Computed values

Sr4BrCl7 (Pm) was studied in WC (remark: doubtful: it includes the strain energy of another functional's geometry), where its mixing energy relative to SrBr2 and SrCl2 in the Pnma structure equals 4.196 meV atom⁻¹.